Calculations on H at the asymmetric 31° grain boundary (-5 -3 4)/(-3 2 1) in θ-CuAl2 (lowest arrangement found, 3.63 solute atoms per nm²) with r²SCAN yield a nearest-neighbor H-Al distance (shortest) of 1.66 Å and a ⟨V_Voronoi⟩ of solute H of 11.2 Å3.